First-principles data

When the recoil ejection of CH from the surface of diamond(111), with one H on each top C atom (single trajectory, recoil energy 15.74 eV, whole CH group kicked along the outward surface normal, 3 C–C bonds to the surface, group's C atom 1.10 Å below the topmost atom, 0.88 nm² cell, 0 K) is calculated with r2SCAN molecular dynamics, the potential energy gain after 3.66 fs is 3.66 eV, the potential energy gain after 8.2 fs is 9.29 eV, the potential energy gain after 15.63 fs is 13.04 eV, the potential energy gain after 26.13 fs is 13.06 eV, the potential energy gain after 38.13 fs is 12.48 eV and the potential energy gain after 50.13 fs is 11.85 eV. When monoclinic (P21/c) ZrO2 with La on 12.5% of the cation sites and compensating vacancies on 3.12% of the O sites, with the dopants clustered on neighbouring sites (fully relaxed Zr$_{28}$La$_{4}$O$_{62}$ supercell) is calculated with PBEsol (remark: not checked against measurements; a more distorted form of the stress-free monoclinic phase is lower), the pseudocubic lattice parameter, shortest axis is 5.196 Å, the intermediate pseudocubic lattice constant is 5.238 Å and the maximum pseudocubic lattice parameter is 5.375 Å. When a $\mathrm{Cd_{Si}}$ center in beta-Si$_{3}$N$_{4}$ is calculated with r2SCAN, the Bader charge of the Cd atom in charge state -2 is 1.11 e. When the gas-phase ion-pair formation e⁻ + FeMe → Fe⁺ + CH3⁻ + e⁻ is calculated with CCSD(T)//ωB97X-D3(BJ) (remark: not checked against measurements; spin-contaminated; a ground state's spin is unsure), the reaction threshold energy from thermochemistry at 0 K is 9.52 eV. We ran r2SCAN+rVV10 on a Pca2_1 Hf$_{0.5}$Zr$_{0.5}$O$_{2}$ (111) slab in vacuum (5 cation layers) (polar axis c, Hf and Zr in alternate planes, at -1.5% biaxial strain, with 1 × (OH⁻ added on the positive face and H⁺ added on the negative face) per 44 Å² cell) (remark: not checked against measurements; sensitive to the arrangement of H) and found that its difference in vacuum energy level, positively poled face minus negatively poled face is 0.40 eV and its ionisation energy change ΔIE from the bare film (bulk band-edge reference, two-face average) is -0.64 eV. When the isolated neutral C–Bi diatomic system (spin-polarized (unrestricted), lowest state found) is calculated with scalar-relativistic r2SCAN, the difference between the numbers of majority- and minority-spin electrons at 0.2 Å is 1, the difference between the numbers of majority- and minority-spin electrons at 0.25 Å is 1, the difference between the numbers of majority- and minority-spin electrons at 0.3 Å is 1, the difference between the numbers of majority- and minority-spin electrons at 0.35 Å is 1, the difference between the numbers of majority- and minority-spin electrons at 0.4 Å is 1 and the difference between the numbers of majority- and minority-spin electrons at 0.45 Å is 1. When the reaction [C6H4N3]* + Hf(NMe2)4 → NMe2* + [C6H4N3]Hf(NMe2)3 (Hf(NMe2)4 = tetrakis(dimethylamido)hafnium) at a full inhibitor layer of benzotriazole (bound by benzotriazole + OH* → C6H4N3* + H2O; 2.1 per nm²), less one molecule per cell, on OH-terminated amorphous SiO$_{2}$ (4.1 OH nm⁻²) (in-plane cell area 1.45 nm², pressure of the gas 10 Pa) is calculated with transition-state theory on rev-vdW-DF2//r2SCAN+rVV10 (remark: not checked against measurements; one patch of a glass that a learned potential made; the reference layer relaxed to a lower form; the slab has a lower form; with estimated vibrations), the E$_{A}$ (Arrhenius) for volatile product desorption at 250 °C is 1.27 eV and the log10 k$_{des}$ (k$_{des}$ in s⁻¹) for the gaseous product at 250 °C is 7.3. We ran LAK on r2SCAN geometries on an O atom (neighbours Ga at 1.78 Å (which has 4 O), Ga at 1.82 Å (4 O); 2.51 Å from the defect) at an O vacancy holding two H (charge +1; as unbonded H and H on metal; the missing O was bonded to 3 Ga; nearest metals Ga at 1.7 Å, Ga at 2.1 Å, Ga at 2.5 Å, Ga at 3.0 Å and Ga at 3.4 Å) in a-Ga-Zn-O (cation ratio Ga:Zn = 5:1) (remark: a learned potential made the glass; this form is never the stable one in HSE06) and found that its spin-up minus spin-down s-electron count in the atomic PAW sphere is 0.002 electrons and its p-orbital spin population in the atom's PAW sphere is 0.070 electrons. When a $\mathrm{Co_{Zn}}$ center in zincite (ZnO) (charge +1, spin 2, about Cs symmetry, nucleus: Zn with 4 O at 1.96 to 2.03 Å, 3.23 Å from the atom with the most spin, mean of 2 alike) is calculated with HSE06 (remark: the isotropic part lacks core polarization), the isotropic hyperfine coupling constant of ⁶⁷Zn is -0.39 MHz and the axial hyperfine parameter b(⁶⁷Zn) (where A∥ = a + 2b) is 0.20 MHz. When Si on Al's site in CuAu-ordered GaAlAs2 (P-4m2) (an ordered alloy, in the growth that favours it most, with chemical potentials relative to the elements of 0 eV for Si and -1 eV for Al) is calculated with r2SCAN with HSE06 band edges (remark: not checked against measurements), the defect formation energy at the valence band maximum (q = +1) is -0.59 eV, the defect formation energy at the valence band maximum (q = -1) is 3.39 eV and the defect formation energy with E$_{F}$ halfway between the VBM and CBM is 0.33 eV. When the gas-phase reaction GeCl3(OEt) → GeHCl3 + MeCHO is calculated with PBE0-D3(BJ) (remark: not checked against measurements), the single-step enthalpy barrier at 298 K is 265.3 kJ mol⁻¹ and the Δ‡S (one step, 298 K, 1 bar) is 10 J/(mol K). When an O vacancy holding one H (charge 0; as H on metal; the missing O was bonded to 2 Ga and 1 Zn; nearest metals Zn at 1.8 Å, Ga at 1.9 Å, Ga at 2.1 Å, Zn at 3.4 Å and Ga at 3.5 Å) in a-Ga-Zn-O (cation ratio Ga:Zn = 1:1) is calculated with HSE06 (remark: not checked against measurements; a learned potential made the glass), the relative energy E$_{rel}$ (zero at the mean of the two neighboring charge states, positive for a never-stable form) is 0.43 eV. When rutile-type TiO$_{2}$ with 1 Al and 1 Ta substituted on the Ti sublattice per 8-formula-unit cell ((101) layer lattice-matched by strain to SnO$_{2}$, lowest in energy of the arrangements tried, space group P1, parent rutile cell axes, single domain under constant strain at 0 K) is calculated with r2SCAN+rVV10 with PBEsol's Born charges and ε∞ (remark: this method missed its lab check; for one orientation of the dopants; the cell is polar, so this may be a frozen ferroelectric's response; undoped rutile TiO2 comes out much too soft), the relative permittivity normal to the film between −1 and +1 MV/cm is 96.2, the induced out-of-plane polarisation at a field of 1 MV/cm, in the stiffer sense is 6.82 μC/cm² and the out-of-plane energy storage density at 1 MV/cm (stiffer polarity) is 3.21 J/cm³. We ran RPBE//rev-vdW-DF2 on the reaction AlHF* → AlH* + F* on Mo(110) (remark: this method puts whole depositions too far uphill) and found that its energy of reaction with all species adsorbed separately is 1.00 eV. When the reaction Ni(acac)* + O* → Ni(CH3C(O)CHC(CH2)O)* + OH* on Ni(111) (acac: acetylacetonate) is calculated with rev-vdW-DF2 (remark: this method puts whole depositions too far uphill), the energy of reaction with all species adsorbed separately is -0.04 eV. We ran rev-vdW-DF2 on the reaction SiCl3I* → SiCl3* + I* on Si-terminated TaSi2(10-12) (remark: this method missed its lab check) and found that its barrier height from the adsorbed reactant to the transition state is 0.23 eV and its transition-state energy relative to the gas-phase reactant is -0.26 eV.